{"formula": "monoclinic C4H12Cl3CuN2", "sg": "#15", "xc": "r²SCAN+rVV10", "formation energy [eV/atom]": -0.40}
{"formula": "tetragonal Eu2H2ICl", "sg": "#99", "xc": "r2SCAN meta-GGA", "formation energy [eV/atom]": -1.54}
{"formula": "orthorhombic sodium orthonitrate", "sg": "#61", "xc": "r2SCAN meta-GGA", "formation energy [eV/atom]": -1.15}
{"formula": "Na3PaNp2S6", "sg": "C2/m", "xc": "r2SCAN meta-GGA", "formation energy [eV/atom]": -1.85}